First-principles data

Formula & Space group & System & Functional & Remark & Result \\
\hline
GaAl4N2P3 & I-4m2, No. 119 & -0.8% biaxial strain in the (001) plane & PBEsol & - & lowest ω_opt(Γ) (< 0 if imaginary) 85.80 cm^-1 \\
Sc2GeSb2Te7 & P-3m1, No. 164 & - & LDA & - & theoretical smallest direct gap 0.547 eV \\
LaCo2Sb2 & Fmmm & - & r²SCAN+rVV10 & - & volume per atom 20.3 Å3/atom \\
Y2BiO2 & I4/mmm, No. 139 & +1.2% biaxial strain in the (100) plane & WC & - & electronic DOS in a window of about ±0.2 eV centered on the Fermi energy 0.123 states/eV per atom \\
KPbIrH6 & P3m1, No. 156 & - & r²SCAN & - & lowest ω_opt(Γ) (< 0 if imaginary) 59.42 cm^-1; mean clamped-ion dielectric constant 4.934; isotropically averaged refractive index n(λ → ∞) 2.221; optical birefringence (extraordinary minus ordinary) -0.493 \\
SrMg2Zr2O7 & Imm2, No. 44 & - & HSE06+BSE & - & binding energy of the lowest zero-momentum exciton 0.641 eV; E_opt (first bright exciton) 4.710 eV; 589 nm refractive index with excitonic contributions included 2.013 \\
Mn2Fe3 & Fmmm, No. 69 & - & PBEsol & - & formation energy 0.05 eV atom⁻¹ \\
CuSiAsS & R3m, No. 160 & - & r²SCAN & without LO-TO splitting & top zone-centre optical mode 562 cm^-1 \\
Mg3Te2Se & Immm, No. 71 & - & r²SCAN50 & - & theoretical smallest direct gap 3.333 eV \\
GaAl2Ge & R3m, No. 160 & - & LDA & - & electronic DOS in a window of about ±0.2 eV centered on the Fermi energy 0.263 states/eV per atom; Fermi velocity averaged over the Fermi surface 10.39 10⁵ m/s \\
In5P4Sb & Imm2, No. 44 & -2.4% biaxial strain in the (100) plane & GFN1-xTB (tight binding) & - & lowest ω_opt(Γ) (< 0 if imaginary) -28.25 cm^-1 \\
Ag2ZnGeTe4 & I-4, No. 82 & +3.6% shear strain between [100] and [001] & MS1 & - & theoretical smallest direct gap 0.153 eV \\